DFT results

transition-state theory on rev-vdW-DF2//r²SCAN+rVV10 run on clean molybdenum (110) surface, reaction PhCOOH → C7H5O2* + H* (by O-H scission; PhCOOH = benzoic acid), 1.12 nm² periodic slab, gas held at 10 Pa (remark: this method missed its lab check on sticking probabilities) finished: lg(r_net / s⁻¹) per site, competing pathways excluded, T = 150 °C = 4.4, lg(r_net / s⁻¹) per site, competing pathways excluded, T = 250 °C = 4.3, lg(r_net / s⁻¹) per site, competing pathways excluded, T = 350 °C = 4.3, lg(r_net / s⁻¹) per site, competing pathways excluded, T = 450 °C = 4.2
transition-state theory on r²SCAN+rVV10 run on amorphous HfO2 with 6.7 OH per nm², reaction MoOF4 → MoOF3* + F*, 1.19 nm² cell, gas at 10 Pa (remark: this method missed its lab check on sticking probabilities; a higher saddle may lie on the way; includes a rearrangement of the surface; one patch of a glass that a learned potential made; other bonds change too; the adsorbed molecule has a nearly broken bond; the product can fall back, so it assumes a further step that takes 1 s) finished: lg(r_net / s⁻¹) per site, competing pathways excluded, T = 150 °C = -1.0, lg(r_net / s⁻¹) per site, competing pathways excluded, T = 250 °C = -0.9, lg(r_net / s⁻¹) per site, competing pathways excluded, T = 350 °C = -0.9, lg(r_net / s⁻¹) per site, competing pathways excluded, T = 450 °C = -0.8
transition-state theory on r²SCAN+rVV10 run on clean tungsten (110) surface, reaction Hf(MeCp)2Me(OMe) → C14H19HfO* + H* (by C-H scission; Hf(MeCp)2Me(OMe) = methoxo(methyl)bis(methylcyclopentadienyl)hafnium) at a full inhibitor layer of butylphosphonic acid (bound by BuPO3H2 → PC4H10O3* + ½ H2; 5.4 per nm²), less one molecule per cell,, 1.48 nm² periodic slab, gas held at 10 Pa (remark: not checked against measurements; from a constrained structure, not a true saddle; the final products' energy is unknown; the reference layer relaxed to a lower form; with estimated vibrations) finished: lg(r_net / s⁻¹) per site, competing pathways excluded, T = 150 °C = -47.0, lg(r_net / s⁻¹) per site, competing pathways excluded, T = 250 °C = -38.9, lg(r_net / s⁻¹) per site, competing pathways excluded, T = 350 °C = -33.3
transition-state theory on rev-vdW-DF2//r²SCAN+rVV10 run on clean copper (111) surface, reaction Ru(EtCp)2 → Ru(EtCp)* + EtCp* (Ru(EtCp)2 = bis(ethylcyclopentadienyl)ruthenium) at a full inhibitor layer of butanethiol (bound by BuSH → C4H9S* + ½ H2; 6.1 per nm²), 1.48 nm² periodic slab, gas held at 10 Pa (remark: not checked against measurements; a surface atom is drawn up, over an unknown barrier; from a constrained structure, not a true saddle; its electronic state is in doubt; the final products' energy is unknown; with estimated vibrations) finished: lg(r_net / s⁻¹) per site, competing pathways excluded, T = 150 °C = -49.6, lg(r_net / s⁻¹) per site, competing pathways excluded, T = 250 °C = -40.2, lg(r_net / s⁻¹) per site, competing pathways excluded, T = 350 °C = -33.8
transition-state theory on optB88-vdW//r²SCAN+rVV10 run on bare TiN(100), reaction AlHMe2 → C2H6Al* + H* (by C-H scission, on the surface's metal atoms; AlHMe2 = hydridodimethylaluminium), 1.16 nm² cell, gas at 10 Pa (remark: r2SCAN+rVV10 missed its lab check on sticking probabilities; assumes that the H is carried off) finished: lg(r_net / s⁻¹) per site, competing pathways excluded, T = 150 °C = -7.8, lg(r_net / s⁻¹) per site, competing pathways excluded, T = 250 °C = -3.9, lg(r_net / s⁻¹) per site, competing pathways excluded, T = 350 °C = -1.3, lg(r_net / s⁻¹) per site, competing pathways excluded, T = 450 °C = 0.5
transition-state theory on HSE06-D3(BJ)//r²SCAN+rVV10 run on amorphous TiO2 with 4.1 OH per nm², carrying the product of O-H* + MoCl5 → O-MoCl4* + HCl, reaction MoCl4* + H2 → MoHCl3* + HCl, 1.46 nm² periodic slab, gas held at 10 Pa (remark: not checked against measurements; one patch of a glass that a learned potential made) finished: lg(r_net / s⁻¹) per site, competing pathways excluded, T = 150 °C = -10.9, lg(r_net / s⁻¹) per site, competing pathways excluded, T = 250 °C = -7.7, lg(r_net / s⁻¹) per site, competing pathways excluded, T = 350 °C = -5.7, lg(r_net / s⁻¹) per site, competing pathways excluded, T = 450 °C = -4.2
transition-state theory on optB88-vdW//r²SCAN+rVV10 run on amorphous SiO2 surface bearing 4.1 OH groups per nm², reaction MoF6 → MoF5* + F* at a full inhibitor layer of acetylacetone (enol) (bound by Hacac → C5H7O2* + H*; 0.7 per nm²), 1.45 nm² periodic slab, gas held at 10 Pa (remark: not checked against measurements; a product has no bond to the surface, and might desorb; from a constrained structure, not a true saddle; one patch of a glass that a learned potential made; the product can fall back, so it assumes a further step that takes 1 s; the slab has a lower form; with estimated vibrations) finished: lg(r_net / s⁻¹) per site, competing pathways excluded, T = 250 °C = -2.4, lg(r_net / s⁻¹) per site, competing pathways excluded, T = 400 °C = -3.9, lg(r_net / s⁻¹) per site, competing pathways excluded, T = 550 °C = -5.4
transition-state theory on r²SCAN+rVV10 run on (0001) face of beta-Si3N4 carrying 6.0 silicon-hydrogen bonds and 6.0 NH groups per square nanometre, reaction Si-H* + HfCl4 → Si-Cl* + HfHCl3, 1.50 nm² periodic slab, gas held at 10 Pa (remark: this method missed its lab check on sticking probabilities) finished: lg(r_net / s⁻¹) per site, competing pathways excluded, T = 150 °C = -13.2, lg(r_net / s⁻¹) per site, competing pathways excluded, T = 250 °C = -10.9, lg(r_net / s⁻¹) per site, competing pathways excluded, T = 350 °C = -9.3, lg(r_net / s⁻¹) per site, competing pathways excluded, T = 450 °C = -8.1
transition-state theory on ωB97M-V//r²SCAN+rVV10 run on hydroxylated monoclinic ZrO2(-111) with 4.5 bridging OH nm⁻², reaction [C6H5N]H* + Hf(NMe2)4 → [C6H5N]Hf(NMe2)3* + HNMe2 (Hf(NMe2)4 = tetrakis(dimethylamido)hafnium) at a full inhibitor layer of aniline (bound by aniline + OH* → C6H6N* + H2O; 2.3 per nm²), less one molecule per cell,, 1.33 nm² periodic slab, gas held at 10 Pa (remark: not checked against measurements; from a constrained structure, not a true saddle; the top may be a constrained point on the way into the layer; with estimated vibrations) finished: lg(r_net / s⁻¹) per site, competing pathways excluded, T = 150 °C = 3.7, lg(r_net / s⁻¹) per site, competing pathways excluded, T = 250 °C = 1.7, lg(r_net / s⁻¹) per site, competing pathways excluded, T = 350 °C = 0.2
transition-state theory on rev-vdW-DF2//r²SCAN+rVV10 run on amorphous Al2O3 surface bearing 7.2 OH groups per nm², reaction InMe3 → InC2H6* + CH3* (InMe3 = trimethylindium), 1.11 nm² periodic slab, gas held at 10 Pa (remark: this method missed its lab check on sticking probabilities; includes a surface proton's move; one patch of a glass that a learned potential made; the product can fall back, so it assumes a further step that takes 1 s; the slab has a lower form) finished: lg(r_net / s⁻¹) per site, competing pathways excluded, T = 150 °C = -2.4, lg(r_net / s⁻¹) per site, competing pathways excluded, T = 250 °C = -4.9, lg(r_net / s⁻¹) per site, competing pathways excluded, T = 350 °C = -6.6, lg(r_net / s⁻¹) per site, competing pathways excluded, T = 450 °C = -7.8
transition-state theory on r²SCAN+rVV10 run on clean ruthenium (0001) surface, reaction [C4H9S]* + Ru(dmpd)2 → dmpd* + [C4H9S]Ru(dmpd) (Ru(dmpd)2 = bis(2,4-dimethylpentadienyl)ruthenium) at a full inhibitor layer of butanethiol (bound by BuSH → C4H9S* + ½ H2; 5.7 per nm²), 1.57 nm² periodic slab, gas held at 10 Pa (remark: not checked against measurements; a surface atom is drawn up, over an unknown barrier; an inhibitor lifts off the surface, over an unknown barrier; from a constrained structure, not a true saddle; the final products' energy is unknown; with estimated vibrations) finished: lg(r_net / s⁻¹) per site, competing pathways excluded, T = 150 °C = -85.8, lg(r_net / s⁻¹) per site, competing pathways excluded, T = 250 °C = -70.0, lg(r_net / s⁻¹) per site, competing pathways excluded, T = 350 °C = -59.1
transition-state theory on HSE06-D3(BJ)//r²SCAN+rVV10 run on amorphous WO3 with an OH density of 4.1 nm⁻², as a model of native W oxide, reaction Ru(tmm)(CO)3 → Ru(tmm)(CO)2* + CO (Ru(tmm)(CO)3 = tricarbonyl(trimethylenemethane)ruthenium), 1.46 nm² periodic slab, gas held at 10 Pa (remark: r2SCAN+rVV10 missed its lab check on sticking probabilities; one patch of a glass that a learned potential made; with estimated vibrations) finished: lg(r_net / s⁻¹) per site, competing pathways excluded, T = 150 °C = -13.5, lg(r_net / s⁻¹) per site, competing pathways excluded, T = 250 °C = -11.1, lg(r_net / s⁻¹) per site, competing pathways excluded, T = 350 °C = -9.4, lg(r_net / s⁻¹) per site, competing pathways excluded, T = 450 °C = -8.1